Simulation summary

With HSE, we obtain for SrAc2S4 in No. 122 a computed electronic band gap of 3.38 eV.

Calculations on Zr4InAsN2 in No. 187 with r²SCAN yield a computed electronic band gap of 0.00 eV.

Calculations on SrMgAsF in No. 129 with HSE yield a computed electronic band gap of 2.16 eV.

With r²SCAN, we obtain for Sc5InGe2 in I4/mcm a computed electronic band gap of 0.00 eV.